Computed values

formula; symmetry; system; functional; remark; result
alpha-quartz SiO2; P3221; C on Si's site next to a vacancy of O, charge +1, spin 1/2, about C1 symmetry, nucleus: O with 1 C at 1.28 Å and 1 Si at 1.71 Å, 3.62 Å from the atom with the most spin; PBEsol on HSE06 geometries; this charge is never the stable one; "isotropic ¹⁷O hyperfine coupling a -6.84 MHz; axial ¹⁷O hyperfine coupling b (A∥ = a + 2b) -1.14 MHz; quadrupole coupling eQVzz/h of ¹⁷O -8.63 MHz; net spin on the atom (in its Voronoi cell) 0.017 electrons"
corundum (aluminium oxide); -; germanium substituting for aluminum adjacent to an aluminum monovacancy, charge +1, spin 3/2, about C3 symmetry, nucleus: O with 4 Al at 1.84 to 2.02 Å, 2.74 Å from the atom with the most spin, mean of 3 alike; r²SCAN on HSE06 geometries; "a state with opposed spins is lower; the ground state is unsure; in a test radical the isotropic part was over 25% off the all-electron value"; "isotropic ¹⁷O hyperfine coupling a -1.15 MHz; axial ¹⁷O hyperfine coupling b (A∥ = a + 2b) -1.45 MHz"
monoclinic hafnium dioxide; No. 14; nitrogen substituting for oxygen adjacent to nitrogen substituting for oxygen, charge +1, spin 1/2, on the O site with 3 Hf at a mean 2.08 Å and the O site with 3 Hf at a mean 2.08 Å, about C1 symmetry, nucleus: O with 4 Hf at 2.15 to 2.26 Å, 5.03 Å from the atom with the most spin; r²SCAN on HSE06 geometries; in a test radical the isotropic part was over 25% off the all-electron value; "isotropic ¹⁷O hyperfine coupling a -6.32 MHz; axial ¹⁷O hyperfine coupling b (A∥ = a + 2b) -1.27 MHz"
baddeleyite (zirconium oxide); -; carbon substituting for oxygen, charge +2, spin 1, on the O site with 3 Zr at a mean 2.09 Å, about C1 symmetry, nucleus: O with 3 Zr at 2.04 to 2.14 Å, 2.71 Å from the atom with the most spin; HSE; "this charge is never the stable one; the ground state is unsure"; "isotropic ¹⁷O hyperfine coupling a -8.89 MHz; axial ¹⁷O hyperfine coupling b (A∥ = a + 2b) -3.95 MHz; quadrupole coupling eQVzz/h of ¹⁷O -0.68 MHz; field-gradient asymmetry η 0.59; net spin on the atom (in its Voronoi cell) 0.051 electrons; net s spin on the atom (in its PAW sphere) 0.002 electrons"
ordered Hf₀.₅Zr₀.₅O₂; No. 7; nitrogen interstitial, polar orthorhombic phase, Hf and Zr in alternate (001) planes, charge 0, spin 1/2, about C1 symmetry, nucleus: O with 2 Hf at 2.06 to 2.16 Å and 1 Zr at 2.11 Å, 2.59 Å from the atom with the most spin; PBEsol on HSE06 geometries; -; "isotropic ¹⁷O hyperfine coupling a -14.5 MHz; axial ¹⁷O hyperfine coupling b (A∥ = a + 2b) -5.54 MHz; quadrupole coupling eQVzz/h of ¹⁷O 1.59 MHz; net spin on the atom (in its Voronoi cell) 0.035 electrons"